With HSE06 ΔSCF on r2SCAN+rVV10 geometries, we obtain for a surface O atom (bonded to H and 2 Zn; donating an H bond to O; 0.2 Å above the adsorbate-free surface's top heavy atom) beside the adsorbed product of the step OH* + HCOOH → O2CH* + H2O on hydroxylated wurtzite ZnO(0001), with 5.6 bridging OH per nm² (coverage 0.92 per nm²) (remark: the slab has an unscreened polarization field; the slab's own field lowers the top's lines by roughly 0.2 eV against the substrate's; the product may have lower forms) an O 1s binding energy (referenced to the vacuum level of the adsorbate-free surface, calibrated to one measured line) of 533.82 eV and an O 1s relative binding energy (substrate line set to zero) of 0.71 eV. Calculations on the H_i–P_Si pair in zincblende SiC (3C polytype, charge +1, spin 1/2, about C3v symmetry, nucleus: P with 1 H at 1.72 Å and 3 C at 1.77 Å, part of the defect and with the most spin) with HSE06 (remark: this charge is never the stable one; the isotropic part lacks core polarization) yield an isotropic component of the phosphorus-31 hyperfine tensor of 364 MHz and a dipolar ³¹P hyperfine coupling T (A∥ = A_iso + 2T) of 183 MHz.